DFT results

| Crystal | Symmetry | System | Method | Remark | Result |
|---|---|---|---|---|---|
| Ni6B5 | Pnma | (1 0 0) face, slab: large | r2SCAN | - | nitrogen adsorption energy calculated with the r²SCAN functional -0.82 eV; oxygen adsorption energy calculated with the r²SCAN functional -0.63 eV; r2SCAN adsorption energy of N relative to that of O -0.18 eV |
| Tc3P | C2/m | (0 0 1) face, slab: large | r2SCAN | - | nitrogen adsorption energy calculated with the r²SCAN functional -0.71 eV; oxygen adsorption energy calculated with the r²SCAN functional -0.50 eV; r2SCAN adsorption energy of N relative to that of O -0.21 eV |
| Ni9Nb2Ta | I4/mmm | slab: large | r2SCAN | −0.83 eV and −1.46 eV on other faces | nitrogen adsorption energy calculated with the r²SCAN functional -1.51 eV |
| MoMgB4 | Pbam | - | r2SCAN | −1.37 eV on another face | nitrogen adsorption energy calculated with the r²SCAN functional -1.76 eV |
| Ta2TbSmNd4N8 | C2 | (2 0 -1) face | r2SCAN | - | nitrogen adsorption energy calculated with the r²SCAN functional -0.04 eV |
| Ir2Os7Mo6N3 | Cm | (0 0 1) face, slab: large | r2SCAN | - | nitrogen adsorption energy calculated with the r²SCAN functional -1.41 eV; oxygen adsorption energy calculated with the r²SCAN functional -0.37 eV; r2SCAN adsorption energy of N relative to that of O -1.05 eV |
| CaEu2Ag2 | R-3 | (10-11) surface | r2SCAN | - | nitrogen adsorption energy calculated with the r²SCAN functional -1.42 eV |
| Tc3Si | C2/m | (3 1 -2) face, slab: large | r2SCAN | - | nitrogen adsorption energy calculated with the r²SCAN functional -1.52 eV; oxygen adsorption energy calculated with the r²SCAN functional -1.10 eV; r2SCAN adsorption energy of N relative to that of O -0.42 eV |
| Ni4YCaSi4 | Cmmm | (0 1 0) face, slab: large | r2SCAN | - | nitrogen adsorption energy calculated with the r²SCAN functional -1.49 eV |